At the r²SCAN+rVV10 level, H_i in tetragonal TbYAs2 [P4/mmm, no. 123] (remark: in a cell of 8 atoms) shows a binding energy Eb of one inserted H atom of -1.06 eV and a partial atomic volume of a single added H atom of 1.1 Å^3.
According to DFT-r2SCAN, orthorhombic Bi2Ni9Se2S6 [Pmmm, no. 47] has an incompressibility of 119 GPa.
According to PET-MAD, a (011) slab of orthorhombic Y2CoAl [Pnma, no. 62] has an adsorption energy of intact CH4 from a machine-learned potential, with geometries optimized by the same potential of -0.18 eV.
According to r²SCAN, with faces that a learned potential relaxed and DFT didn't, tetragonal NaIn3P2Te2 [P-4m2, no. 115] (face: (0 0 1)) has a 5 nm particle formation energy from slabs optimized with a machine learning potential rather than DFT of -0.408 eV/atom.